{"formula": "cerium-doped Hf0.5Zr0.5O2 in the polar Pca2_1 phase, Ce on 6.25% of cation sites", "case": "lattice-matched to the polar phase's (111) plane under -3% biaxial strain, own minimum-energy orientation, cation disorder from a single Hf15Zr15Ce2O64 SQS", "xc": "r2SCAN+rVV10", "ECN of Ce": 6.7, "average bond length of Ce [Å]": 2.245, "ECN of Hf": 6.7, "average bond length of Hf [Å]": 2.112, "ECN of Zr": 6.8, "average bond length of Zr [Å]": 2.125}